First-principles data

With DFT (PBEsol), we obtain for Al2NP (space group #160) an elastic constant C44 of 48.30 GPa, a Poisson's ratio (Hill average) of 0.296, a Vickers hardness (empirical estimate) of 8.007 GPa, a longitudinal speed of sound in a polycrystal of 8.159 km/s, a transverse speed of sound in a polycrystal of 4.392 km/s and an elastic Debye temperature of 592.7 K.